Simulation summary

unsupported 6-cation-layer ZrO₂ (-111) slab cleaved from the monoclinic P21/c phase, 2×1, bare, 1 Si for Zr per cell (89 Å²), dopants in the cation layer just beneath the outermost one; r2SCAN+rVV10 (remark: not checked against measurements); solution energy (taking up α-cristobalite and giving off monoclinic ZrO2): 2.076 eV per Si; change on doping in the vacuum-level step (face near the dopants minus far face): -0.06 eV
freestanding (111)-oriented Hf₀.₅Zr₀.₅O₂ thin film 6 cation layers thick, cut from the ferroelectric orthorhombic Pca2_1 phase, polar axis c, Hf and Zr in alternate planes, with 1 × (OH⁻ added on the positive face and H⁺ added on the negative face), doped with 1 Si for Hf per 45 Å² cell, dopants in the middle layers; r2SCAN on r2SCAN+rVV10 geometries (remark: not checked against measurements); solution energy (taking up α-cristobalite and giving off monoclinic HfO2): 2.219 eV per Si
freestanding (111)-oriented HfO₂ thin film 6 cation layers thick, cut from the ferroelectric orthorhombic Pca2_1 phase, polar axis along c, 1×2 supercell (90 Å²) with 2 OH⁻ adsorbed on the positive surface and 2 H⁺ on the negative, 1 Si substituting for Hf in the positive surface's outermost cation layer; PBEsol on r2SCAN+rVV10 geometries (remark: not checked against measurements); solution energy (taking up α-cristobalite and giving off monoclinic HfO2): 0.406 eV per Si